Computed values

Calculations on pyrite-type GeN$_{2}$ ((001) biaxial strain, ε = +0.5%) with PBEsol yield a hole eff. mass (directional harmonic avg.) of 0.487 mₑ, a strain-induced change in total energy of 0.687 meV/atom and a mean biaxial stress (tension positive) of 2.842 GPa.

With PBEsol, we obtain for AlCaCl$_{5}$ (No. 15) (remark: doubtful) a hole eff. mass (directional harmonic avg.) of 1.974 mₑ.